Calculated properties

Si(111) surface with each topmost Si atom capped by one CH3, O atom (bonded to 2 Si of the surface; one of 2 alike) of reacted RuO4 (split into HORu (with H from the slab, on C) and 3 × O (on Si)), adsorbate coverage of 0.87 per nm²
functional: r²SCAN ΔSCF on r²SCAN+rVV10 geometries
remark: its lab check passed, but had no case like this; other products may be lower
O 1s core-level binding energy (CLBE, from the surface's pre-adsorption vacuum level, aligned to one measured peak): 534.96 eV

Pt2 W1 in Immm, #71, J ∥ [010] on (100), single crystal, Fuchs-Sondheimer-type diffuse surfaces with p = 0
functional: r²SCAN + a Boltzmann size-effect model
remark: not checked against measurements; its bulk resistivity comes from a calculation that missed its lab check
ρ_film (5 nm, 295 K): 37.0 micro-ohm cm
ρ_film (10 nm, 295 K): 28.7 micro-ohm cm
ρ_film (20 nm, 295 K): 24.5 micro-ohm cm

first intermediate for cleavage by aqueous F⁻ of the Si–N bond joining SiF3 to NHSiF3 in a silicon nitride cluster model, 3 further explicit waters, etchant at 1 mol/L, associative path; at this point: adduct
functional: ωB97M-V/SMD//B3LYP-D4
Wiberg bond order (WBO) of the silicon–nitrogen bond to the leaving group: 0.71
partial charge on the central Si from IAO population analysis: 2.02 e
IAO charge on the leaving N: -1.23 e

B_Si–H complex near the SiO2/Si(001) interface (model 2), 8.0 Å from interface 1 on the Si side
functional: TASK
remark: one site in one model; one charge is only metastable; the passivant doesn't stay bonded at the defect; its depth differs with its charge; the same calculation in HSE06 missed its lab check
E(0/-2) − E_V, with E_V of Si: 1.27 eV
E(-1/-2) − E_V, with E_V of Si: 1.35 eV

Mo interstitial in a-As2Se3, ensemble mean over amorphous models, lowest-energy site in each
functional: HSE06 on r²SCAN geometries
remark: not checked against measurements; a learned potential made the glass; the guest binds to a flaw of the glass in some cells
transition level ε(+1/+2) measured from the VBM: 0.48 eV
transition level ε(0/+1) measured from the VBM: 1.04 eV

Ta(110) (clean surface), surface Ta atom (bonded to H and 10 Ta; level with the adsorbate-free surface's top heavy atom; one of 4 alike) beside reacted B2H6 (split into 2 × BH2 (on Ta) and 2 × H (on Ta)), adsorbate coverage of 0.81 per nm²
functional: r²SCAN on r²SCAN+rVV10 geometries
remark: other products may be lower
ground-state partial charge on Ta from Bader analysis: 0.11 e
Ta Bader charge (core-hole state, incl. hole charge): -0.59 e
range of initial-state Ta 4f7/2 core-level shifts among like atoms (max − min): 0.15 eV

monoclinic ZrO2 in P2_1/c, #14, complex formed by F substituting for O and Ge substituting for Zr (FO–GeZr), charge 0, spin 1/2, on the O site with 3 Zr at a mean 2.09 Å, about C1 symmetry, nucleus: Zr with 7 O at 2.06 to 2.28 Å, 3.74 Å from the atom with the most spin
functional: PBEsol on HSE06 geometries
remark: this charge is never the stable one; the isotropic part is numerically unsure by about 3 MHz; the isotropic part lacks core polarization
a_iso(⁹¹Zr): -4.46 MHz

single layer of NbOI2-type NbOI2, nonpolar phase at the polar phase's lattice constants, under -1% biaxial strain
functional: r2SCAN
remark: not checked against measurements
E − E_polar: 9.98 meV per 8-atom cell

non-crystalline Ga-Zn oxide of metal composition Ga:Zn = 1:5, O atom (neighbours Zn at 1.94 Å (which has 4 O), Zn at 1.97 Å (4 O), Zn at 1.98 Å (4 O), Zn at 2.05 Å (3 O); 2.85 Å from the defect) at an O vacancy (charge 0; the missing O was bonded to 4 Zn; nearest metals Zn at 1.3 Å, Zn at 1.7 Å, Zn at 1.8 Å, Zn at 2.9 Å and Zn at 3.5 Å)
functional: r2SCAN
remark: such values missed their lab check; a learned potential made the glass
electric quadrupole coupling constant C_Q of the O-17 nucleus: 2.10 MHz
quadrupole asymmetry parameter η: 0.51

Al1 Mo3 in Pm-3n, #223, vacancy-mediated Sc diffusion, Mo-site substitutional–vacancy pair, vacancy also on the Mo site
functional: RPBE on r²SCAN geometries
remark: not checked against measurements
binding energy of the solute–vacancy pair (positive values mean binding): 0.77 eV

amorphous In-Ga-Zn oxide (In:Ga:Zn = 2:1:2), Ga atom (bonded to 4 O; 3.96 Å from the defect) at an O vacancy (charge 0; the missing O was bonded to 2 In and 1 Zn; nearest metals In at 1.7 Å, In at 1.9 Å, Zn at 2.0 Å, Zn at 2.9 Å and Ga at 3.6 Å)
functional: r2SCAN
remark: such values missed their lab check; a learned potential made the glass
C_Q(⁷¹Ga): -16.3 MHz
quadrupole asymmetry parameter η: 0.33

amorphous HfO2 with 6.7 F per nm², C atom (bonded to 3 H and N; one of 6 alike) of intact adsorbed HfCp(NMe2)3, coverage 0.84 per nm²
functional: r²SCAN on r²SCAN+rVV10 geometries
remark: one small patch, and a learned potential made the glass; the surface is metastable, as it has a lower form
ground-state partial charge on C from Bader analysis: 0.40 e
C Bader charge (core-hole state, incl. hole charge): -0.76 e
extra electrons in the adsorbate's Bader volumes with the core hole relative to the ground state (overestimate of charge transfer): 0.11
range of initial-state C 1s core-level shifts among like atoms (max − min): 0.65 eV

polar orthorhombic (Pca21) Hf0.5Zr0.5O2 with Ga on 12.5% of the cation sites and compensating vacancies on 3.12% of the O sites, (001) film at 0% biaxial strain, one quasi-random Hf14Zr14Ga4O62 cell, lowest unconstrained path found for polarization reversal in 32 formula units
functional: LDA
remark: not checked against measurements
activation barrier for ferroelectric switching: 58.7 meV per formula unit

4H-SiC, complex formed by As substituting for Si and Mg substituting for Si (AsSi–MgSi), 4H polytype, charge -1, C1 symmetry, atom: the defect's Mg, with 4 C as neighbours
functional: r2SCAN
remark: the structure may be metastable in r2SCAN
largest wavenumber from the one-atom partial Hessian (rest of the lattice frozen): 420 cm^-1
Einstein wavenumber along the intermediate principal axis (all other atoms fixed): 408 cm^-1
Einstein wavenumber along the softest principal axis (all other atoms fixed): 391 cm^-1

C in Fd-3m, vanadium (V, which isn't a vacancy) on C's site, charge 0, spin 1/2, about D2d symmetry, nucleus: V with 12 C at 1.81 to 2.58 Å, part of the defect and with the most spin
functional: r²SCAN on HSE06 geometries
remark: not checked against measurements
vanadium-51 quadrupolar coupling C_Q: -5.71 MHz

P-for-Zr substitution in amorphous Zr41Si11N48, averaged over the different sites
functional: PBEsol on r²SCAN geometries
remark: not checked against measurements; a learned potential made the glass; some hops don't start from their lowest state; sites were chosen for an easy hop of the host's atom
vacancy-mediated migration barrier into an adjacent Zr vacancy: 1.03 eV

the transition state for diffusion of C into the Al/Ru-terminated RuAl(110) surface, 1.3 C atoms/nm², between its most stable site on the surface and that up to 2.15 Å deep
functional: rev-vdW-DF2
C height above the topmost atoms of the clean surface: -0.52 Å
r(C–nearest Ru): 1.90 Å
r(C–nearest Al): 1.99 Å
Bader charge on C: -1.16 e

am-SiO2 with a surface F concentration of 4.1 at./nm², Mo atom (bonded to 4 N) of intact adsorbed Mo(NtBu)2(NMe2)2, adsorbate coverage of 0.69 per nm²
functional: r²SCAN ΔSCF on r²SCAN+rVV10 geometries
remark: not checked against measurements; one small patch, and a learned potential made the glass; the surface is metastable, as it has a lower form; less sure for a transition metal in a compound
core-level Mo 3d5/2 binding-energy shift (relative to Mo bonded to 4 N in gaseous Mo(NtBu)2(NMe2)2): 1.07 eV
initial-state part of the Mo 3d5/2 shift (relative to Mo bonded to 4 N in gaseous Mo(NtBu)2(NMe2)2): 1.61 eV
final-state (screening) part of the Mo 3d5/2 shift (relative to Mo bonded to 4 N in gaseous Mo(NtBu)2(NMe2)2): -0.54 eV

reaction H2* → 2 H* on Ru/Si-terminated CsCl-type RuSi(110) precovered with 8.2 Cl per nm², 0.97 nm² surface supercell
functional: r²SCAN+rVV10//rev-vdW-DF2
remark: not checked against measurements; the layer rearranges into a higher form than its reference, and a lower one may exist; the surface itself rearranges; the layer rearranges into a lower form than its reference; the layer has a lower arrangement that the search missed; the search may have missed a lower arrangement of the layer
reaction energy at infinite separation of the adsorbed species: 0.13 eV

non-crystalline In-Zn oxide of metal composition In:Zn = 1:5, O atom (bonded to 2 In and 2 Zn; 3.57 Å from the defect) at an O vacancy (charge 0; the missing O was bonded to 1 In and 3 Zn; nearest metals In at 2.1 Å, Zn at 2.2 Å, Zn at 2.5 Å, Zn at 2.7 Å and Zn at 3.1 Å)
functional: HSE06 on r²SCAN geometries
remark: such values missed their lab check; a learned potential made the glass; it may ionize in a larger cell
electric quadrupole coupling constant C_Q of the O-17 nucleus: 2.63 MHz

gaseous AlMe2(OtBu), name: (tert-butoxo)dimethylaluminium
functional: binary-encounter-Bethe (BEB) theory on G0W0 levels//ωB97X-D3(BJ)
remark: not checked against measurements
k_ion (Maxwellian electrons, k_BT = 2 eV): 4.3e-16 m³/s
k_ion (Maxwellian electrons, k_BT = 3 eV): 3.9e-15 m³/s
k_ion (Maxwellian electrons, k_BT = 5 eV): 2.8e-14 m³/s
k_ion (Maxwellian electrons, k_BT = 10 eV): 1.6e-13 m³/s

rutile SnO2 in P4_2/mnm, #136, In substituting for Sn (InSn), charge +1, spin 1, about C2v symmetry, nucleus: O with 2 Sn at 2.17 to 2.18 Å and 1 In at 2.31 Å, with the most spin, mean of 2 alike
functional: HSE06
N_p↑ − N_p↓ in the atom's PAW sphere: 0.717 electrons

Cl on the Cu site at the (101)[010] symmetric tilt grain boundary in θ-CuAl2, A = 0.92 nm² per solute
functional: r2SCAN
remark: not checked against measurements; a lower structure of the clean boundary exists; may depend strongly on the coverage
free-surface segregation energy from its most stable form, off the lattice sites beside an empty Cu site, in bulk CuAl2 (negative if bound) (solute left where the cleavage finds it): -3.79 eV

gas-phase formation of Ru(SiHCl2)F4 and HF from RuF5 and SiH2Cl2 by silylation
functional: PBE0-D3(BJ)//ωB97X-D3(BJ)
remark: not checked against measurements; a species has a lower, rearranged form
ΔH_rxn at 298 K: -164.4 kJ mol⁻¹